First-principles data

DFT-r2SCAN predicts that the (110) surface of Nb2WCrC2 [P4mm] (4.4 Å film) has a surface energy of 2.39 J/m2.
DFT-r2SCAN gives In on the Sr site (8-fold site) in Sr2GeO4 [No. 14] (1 out of 8) a net spin moment of the cell of 1 μB and a largest spin moment on one atom of 0.244 μB.
vdW-DF2 predicts that a neutral H interstitial defect in Al2Y3 [No. 127] (30 atoms/cell) has a density of states within about 0.4 eV of the Fermi level of 1.191 states/eV per atom.
optB88-vdW predicts that BiCa4Sb3Se8F4 [No. 107] (remark: doubtful: it includes the strain energy of another functional's geometry) has an energy of mixing from CaBiSe2F and CaSbSe2F in the P4/nmm structure of 0.712 meV/atom.